Simulation summary

At the r2SCAN level, ScMo2AlC2 MAX phase shows an average imaginary part of the interband relative permittivity (800–2500 nm) of 35.